Calculated properties

Compound & Symmetry & Theory & Result \\
\hline
MgPt2Sn2 & Pmmn & r2SCAN+rVV10, with independent particles & imaginary refractive index k of the film at 193 nm 1.96; 193 nm refractive index (RI) of the film 1.51 \\
orthorhombic Ni3(PO4)2 & Cmce & r2SCAN+U with the gap of HSE06, with independent particles & imaginary refractive index k of the film at 193 nm 0.37; 193 nm refractive index (RI) of the film 1.92 \\
rhombohedral Zr2B & R-3m & r2SCAN, with independent particles & imaginary refractive index k of the film at 193 nm 2.03; 193 nm refractive index (RI) of the film 1.35; absorber thickness for OD = 3 at λ = 193 nm 54 nm \\
orthorhombic Mg2Rh3Al & Cmmm & r2SCAN, with independent particles & imaginary refractive index k of the film at 193 nm 1.46; 193 nm refractive index (RI) of the film 1.45 \\